Calculated properties

compound, system, theory, remark, "ε∞,aa", high-frequency relative permittivity ε∞ in the b direction, optical-frequency dielectric constant for E ∥ c
tin-alloyed rutile TiO2 containing 1 Sn in place of Ti per 8 formula units, "(001) film, 0% biaxial strain, space group C2/m, ideal rutile axes with a ≤ b", PBEsol on r2SCAN+rVV10 geometries, this method missed its lab check, 6.80, 6.80, 8.07
superlattice of alternating rutile TiO2 and HfO2 layers in the (100) orientation, "repeat unit of 3 + 3 cation layers, cell fully relaxed in P2, parent rutile coordinate system", LDA, the same calculation in PBEsol on the r2SCAN+rVV10 structure missed its lab check, 5.66, 5.83, 6.22